Computed values

aqueous cleavage of the Ge-N bond of Ge(OH)3-NHGeH3 (a cluster model of germanium oxynitride) by OH⁻, 3 further explicit waters, etchant at 1 mol/L, associative path; PBE0-D3(BJ)/SMD//B3LYP-D4 (remark: this method missed its lab check; the change with temperature is unreliable); per-bond log10 TST rate (rate in s⁻¹) for 1 M etchant at T = 80 °C 6.4
aqueous HF + H3O⁺ etch step on an oxidized Ti nitride surface (cluster Ti(OH)3-NHTi(OH)3, Ti-N bond broken), 3 further explicit waters, etchant at 1 mol/L, its parts already together, a path on which the metal first binds the new group; LC-ωPBE-D3(BJ)/SMD//B3LYP-D4 (remark: this method missed its lab check; the change with temperature is unreliable; the metal has fewer neighbors than in many solids, so may react far more easily than its film; the metal may hold too few waters; ωB97M-V's barriers on metals are below measured ones; forms with a further bridge, which can be much lower, were left out); base-10 logarithm of the per-bond Eyring rate in s⁻¹ at 80 °C and a pre-associated etchant concentration of 1 mol L⁻¹ 8.9
the aqueous cleavage of the Ge-O bond of Ge(OH)3-OSiH3 (a cluster model of SiGe's oxide) by HF2⁻ with NH4⁺, 3 further explicit waters, etchant at 1 mol/L, its parts already together, associative path; PBE0-D3(BJ)/SMD//B3LYP-D4 (remark: this method missed its lab check; the change with temperature is unreliable; the vibrations don't confirm a saddle); base-10 logarithm of the per-bond Eyring rate in s⁻¹ at 80 °C and a pre-associated etchant concentration of 1 mol L⁻¹ 6.7
the aqueous cleavage of the Si-O bond of Si(OH)2-O in the ring Si(OH)2O(Si(OH)2O)2 (a cluster model of strained SiO2) by water (helped by H3PO4), 3 further explicit waters, etchant at 1 mol/L, associative path; LC-ωPBE-D3(BJ)/SMD//B3LYP-D4 (remark: this method missed its lab check; the change with temperature is unreliable); per-bond log10 TST rate (rate in s⁻¹) for 1 M etchant at T = 80 °C 0.7; per-bond log10 TST rate (rate in s⁻¹) for 1 M etchant at T = 160 °C 0.5
aqueous oxidation of the Si-Si bond of Si(OH)3-SiH2BH3⁻ (a cluster model of boron-doped silicon) by H2O2, 3 further explicit waters, etchant at 1 mol/L, multistep oxidation; ωB97M-V/C-PCM//B3LYP-D4 (remark: this method missed its lab check; the change with temperature is unreliable; a lower path may exist); per-bond log10 TST rate (rate in s⁻¹) for 1 M etchant at T = 80 °C -8.3
aqueous cleavage of the Si-H bond of Si(BH3⁻)(SiH3)(OH)-H (a cluster model of silicon with boron) by F⁻, 3 further explicit waters, etchant at 1 mol/L, associative path; LC-ωPBE-D3(BJ)/SMD//B3LYP-D4 (remark: this method missed its lab check; the change with temperature is unreliable; continuum solvation is poor at so high a charge); per-bond log10 TST rate (rate in s⁻¹) for 1 M etchant at T = 80 °C -5.9
aqueous Ge(OH)3-OSiH3 + H2SO4 reaction (Ge–O cleavage, SiGe oxide cluster model), 3 further explicit waters, etchant at 1 mol/L, its parts already together, associative path; PBE0-D3(BJ)/SMD//B3LYP-D4 (remark: this method missed its lab check; the change with temperature is unreliable); base-10 logarithm of the per-bond Eyring rate in s⁻¹ at 80 °C and a pre-associated etchant concentration of 1 mol L⁻¹ 5.2; base-10 logarithm of the per-bond Eyring rate in s⁻¹ at 160 °C and a pre-associated etchant concentration of 1 mol L⁻¹ 4.7
aqueous-phase reaction of OH⁻ with GeH(GeH3)F-GeH3 (Ge cluster model) that breaks the Ge-Ge bond, 3 further explicit waters, etchant at 1 mol/L, associative path; ωB97M-V/C-PCM//B3LYP-D4 (remark: this method missed its lab check; the change with temperature is unreliable; ωB97M-V's barriers for Ge and SiGe are far above those from measured etch rates); per-bond log10 TST rate (rate in s⁻¹) for 1 M etchant at T = 80 °C 0.0
reaction of H2O2 with Y(OH)F(H2O)–OY(OH)2(H2O) (model compound for Y2O3) in water that cleaves the Y–O linkage but not the reagent's O–O bond, 3 further explicit waters, etchant at 1 mol/L, a path on which the metal first binds the new group; ωB97M-V/C-PCM//B3LYP-D4 (remark: this method missed its lab check; the change with temperature is unreliable; the metal has fewer neighbors than in many solids, so may react far more easily than its film; the metal may hold too few waters; ωB97M-V's barriers on metals are below measured ones; forms with a further bridge, which can be much lower, were left out); per-bond log10 TST rate (rate in s⁻¹) for 1 M etchant at T = 80 °C 1.5
the aqueous cleavage of the Si-O bond of Si(NHSiH3)(OSiH3)(OH)-OSiH3 (a cluster model of silicon oxynitride) by water (helped by H3PO4), 3 further explicit waters, etchant at 1 mol/L, associative path; PBE0-D3(BJ)/SMD//B3LYP-D4 (remark: this method missed its lab check; the change with temperature is unreliable); per-bond log10 TST rate (rate in s⁻¹) for 1 M etchant at T = 80 °C -0.8; per-bond log10 TST rate (rate in s⁻¹) for 1 M etchant at T = 160 °C -0.3
aqueous SiH(SiH3)2-H + HF2⁻ reaction (Si-H cleavage, Si cluster model), 3 further explicit waters, etchant at 1 mol/L, associative path; PBE0-D3(BJ)/SMD//B3LYP-D4 (remark: this method missed its lab check; the change with temperature is unreliable); per-bond log10 TST rate (rate in s⁻¹) for 1 M etchant at T = 80 °C 0.1
the aqueous cleavage of the Si-N bond of Si(NHSiH3)2F-NHSiH3 (a cluster model of silicon nitride) by water (helped by H2SO4), 3 further explicit waters, etchant at 1 mol/L, its parts already together, associative path; LC-ωPBE-D3(BJ)/SMD//B3LYP-D4 (remark: this method missed its lab check; the change with temperature is unreliable; ωB97M-V's Si-N barriers are far below those from measured etch rates); base-10 logarithm of the per-bond Eyring rate in s⁻¹ at 80 °C and a pre-associated etchant concentration of 1 mol L⁻¹ 2.4; base-10 logarithm of the per-bond Eyring rate in s⁻¹ at 160 °C and a pre-associated etchant concentration of 1 mol L⁻¹ 4.1
Ge–O bond-breaking reaction between HF and Ge(OH)3-OH with participation of H3O⁺ under aqueous conditions, 3 further explicit waters, etchant at 1 mol/L, its parts already together, associative path; LC-ωPBE-D3(BJ)/SMD//B3LYP-D4 (remark: this method missed its lab check; the change with temperature is unreliable); base-10 logarithm of the per-bond Eyring rate in s⁻¹ at 80 °C and a pre-associated etchant concentration of 1 mol L⁻¹ 4.7
In-N bond-breaking step in wet etching of InN (modeled by the In(OH)2(H2O)-NH2 cluster) by liquid water, 3 further explicit waters, in pure water, hydrolysis; LC-ωPBE-D3(BJ)/SMD//B3LYP-D4 (remark: this method missed its lab check; the change with temperature is unreliable; the metal has fewer neighbors than in many solids, so may react far more easily than its film; the metal may hold too few waters; ωB97M-V's barriers on metals are below measured ones); lg(k/s⁻¹) per bond from Eyring theory in pure H2O at 80 °C 5.2; lg(k/s⁻¹) per bond from Eyring theory in pure H2O at 160 °C 5.0
Si-O hydrolysis of Si(OH)3-OTi(OH)3(aq) by H2O (Ti silicate cluster), 3 further explicit waters, in pure water, associative path; ωB97M-V/C-PCM//B3LYP-D4 (remark: this method missed its lab check; the change with temperature is unreliable; the metal has fewer neighbors than in many solids, so may react far more easily than its film; the metal may hold too few waters; forms with a further bridge, which can be much lower, were left out); lg(k/s⁻¹) per bond from Eyring theory in pure H2O at 80 °C 1.1; lg(k/s⁻¹) per bond from Eyring theory in pure H2O at 160 °C 1.4
the aqueous cleavage of the B-N bond of B(OH)2-NHSiH3 (a cluster model of SiBN) by F⁻, 3 further explicit waters, etchant at 1 mol/L, associative path; r²SCAN-D4/SMD//B3LYP-D4 (remark: this method missed its lab check; the change with temperature is unreliable); per-bond log10 TST rate (rate in s⁻¹) for 1 M etchant at T = 80 °C 2.5
aqueous Ge-Si scission with F⁻ as the etching species (Ge(SiH3)F2-SiH3 cluster for SiGe), 3 further explicit waters, etchant at 1 mol/L, associative path; r²SCAN-D4/SMD//B3LYP-D4 (remark: this method missed its lab check; the change with temperature is unreliable; B3LYP-D4 and ωB97M-V disagree, so the saddle may be misplaced; ωB97M-V's barriers for Ge and SiGe are far above those from measured etch rates); per-bond log10 TST rate (rate in s⁻¹) for 1 M etchant at T = 80 °C -7.2
the aqueous cleavage of the Ge-Si bond of GeH2(SiH3)-SiH3 (a cluster model of SiGe) by NH2O⁻, 3 further explicit waters, etchant at 1 mol/L, direct path with no adduct; PBE0-D3(BJ)/SMD//B3LYP-D4 (remark: this method missed its lab check; the change with temperature is unreliable; ωB97M-V's barriers for Ge and SiGe are far above those from measured etch rates); per-bond log10 TST rate (rate in s⁻¹) for 1 M etchant at T = 80 °C -8.3
the aqueous cleavage of the Si-Si bond of Si(OH)3-SiH2BH3⁻ (a cluster model of boron-doped silicon) by HF, 3 further explicit waters, etchant at 1 mol/L, associative path; PBE0-D3(BJ)/SMD//B3LYP-D4 (remark: this method missed its lab check; the change with temperature is unreliable); per-bond log10 TST rate (rate in s⁻¹) for 1 M etchant at T = 80 °C -13.5
Ge–H bond cleavage by H2O in the Ge(SiH3)(OH)2–H cluster model of SiGe in aqueous solution, 3 further explicit waters, in pure water, associative path; ωB97M-V/C-PCM//B3LYP-D4 (remark: this method missed its lab check; the change with temperature is unreliable; ωB97M-V's barriers for Ge and SiGe are far above those from measured etch rates); lg(k/s⁻¹) per bond from Eyring theory in pure H2O at 80 °C -9.4; lg(k/s⁻¹) per bond from Eyring theory in pure H2O at 160 °C -6.8
SiON wet-etch step in which OH⁻ cleaves the Si-N bond of the model cluster Si(OSiH3)2(OH)-NHSiH3 in water, 3 further explicit waters, etchant at 1 mol/L, associative path; ωB97M-V/C-PCM//B3LYP-D4 (remark: this method missed its lab check; the change with temperature is unreliable; ωB97M-V's Si-N barriers are far below those from measured etch rates); per-bond log10 TST rate (rate in s⁻¹) for 1 M etchant at T = 80 °C 5.8
aqueous cleavage of the Sn-O bond of Sn(OH)3-OZn(OH)(H2O)2 (a cluster model of an oxide of In, Ga, Zn or Sn, such as IGZO or ITO) by F⁻, 3 further explicit waters, etchant at 1 mol/L, a path on which the metal first binds the new group; ωB97M-V/C-PCM//B3LYP-D4 (remark: this method missed its lab check; the change with temperature is unreliable; the metal has fewer neighbors than in many solids, so may react far more easily than its film; the metal may hold too few waters; ωB97M-V's barriers on metals are below measured ones; forms with a further bridge, which can be much lower, were left out); per-bond log10 TST rate (rate in s⁻¹) for 1 M etchant at T = 80 °C 5.2
reaction of HF(aq) with the low-k SiOCH model cluster SiF3-CH3 that cleaves the Si–C bond, 4 further explicit waters, etchant at 1 mol/L, associative path; PBE0-D3(BJ)/SMD//B3LYP-D4 (remark: this method missed its lab check; the change with temperature is unreliable); per-bond log10 TST rate (rate in s⁻¹) for 1 M etchant at T = 80 °C -9.5
reaction [Al(OH)3–NH2]⁻(aq) + OH⁻(aq) (Al–N cleavage, cluster model of AlN in base), 3 further explicit waters, etchant at 1 mol/L, hydrolysis; r²SCAN-D4/SMD//B3LYP-D4 (remark: this method missed its lab check; the change with temperature is unreliable; continuum solvation is poor at so high a charge; the metal has fewer neighbors than in many solids, so may react far more easily than its film; the metal may hold too few waters; ωB97M-V's barriers on metals are below measured ones); per-bond log10 TST rate (rate in s⁻¹) for 1 M etchant at T = 80 °C 11.7